Calculated properties

hybrid DFT (HSE06) run on 4H-carborundum, point defect Be_{C}, 4H polytype, charge -1, spin 1/2, on the quasi-cubic site of C, about Cs symmetry, nucleus: Si with 3 C at 1.90 to 1.91 Å and 1 Be at 1.97 Å, 1.97 Å from the atom with the most spin, mean of 2 alike (remark: the isotropic part lacks core polarization) finished: isotropic ²⁹Si hyperfine coupling a = 25.6 MHz, axial ²⁹Si hyperfine coupling b (A∥ = a + 2b) = 0.75 MHz
hybrid DFT (HSE06) run on diamond cubic Si (Fd-3m), Sn on Si's site next to interstitial Cu, charge 0, spin 1/2, about C2v symmetry, nucleus: Si with 4 Si at 2.35 to 2.36 Å, 4.8 Å from the atom with the most spin, mean of 2 alike (remark: probably depends on the cell's size; the isotropic part lacks core polarization) finished: isotropic ²⁹Si hyperfine coupling a = -76.7 MHz, axial ²⁹Si hyperfine coupling b (A∥ = a + 2b) = -2.36 MHz